compound, space group, method, result
TlAgSe, Pnma, r²SCAN, bulk modulus B 45 GPa
rhombohedral TlPuBr6, R-3, r2SCAN+rVV10 shifted to the HSE06 gap, RI (long-wavelength limit) 2.39; electronic contribution to the dielectric constant 5.71; real part of the complex refractive index at 589 nm 2.38; long-wavelength birefringence 0.114; birefringence at 589 nm 0.412; threshold energy for direct absorption of 1 per micrometer 1.48 eV
triclinic MgV4O10, P-1, r2SCAN+U, electron effective mass m* 3.70 m0
rhombohedral ZnSnBiSb, R3m, r2SCAN+rVV10, shear modulus μ 18.6 GPa; E 49.1 GPa; Poisson's ratio (μ) 0.32; density 6.58 g/cm³; K 44.4 GPa; universal anisotropy index A^U 0.59
rhombohedral Ca3MgAl8, R3m, r²SCAN, average Bader volume per Ca atom 14.3 Å^3; average Bader volume per Mg atom 8.1 Å^3; average Bader volume per Al atom 24.4 Å^3
Ni3SnSe4, C2, HSE, size of the largest magnetic moment inside any nickel atomic sphere 1.12 μ_B
CaNi3Zn2, P6/mmm, r²SCAN, calculated bandgap energy 0.00 eV
orthorhombic Y3Rh2Zn9, Immm, r²SCAN, N_4d(E_F) of Y in states/(eV·Y atom) 1.13; N_4d(E_F) of Rh in states/(eV·Rh atom) 0.53; N_3d(E_F) of Zn in states/(eV·Zn atom) 0.013